compound & symmetry & method & hole effective mass m$_{h}$* harmonically averaged over directions [mₑ] \\
\hline
β-LiAsSe$_{2}$ & - & GGA-PBE & 0.662 \\
Cd$_{4}$S$_{3}$Se & R3m & GGA-PBE & 0.285 \\